Compound  Space group  Functional  Result
LaScSi  P4/nmm  r²SCAN  bare plasma frequency ωpl 2.33 eV; RMS Fermi velocity 2.98 ×10⁵ m/s; interconnect figure of merit ρλ 30.1 ×10⁻¹⁶ Ω m²; minimum unscreened plasma frequency 2.30 eV; maximum plasma frequency 2.39 eV; resistivity–mean free path product along the best axis 27.7 ×10⁻¹⁶ Ω m²
Rb3Ba2NpO6  C2/m  r²SCAN  m*h (9° off [10−1]) 17 m_e; m*h (11° off [101]) 22 m_e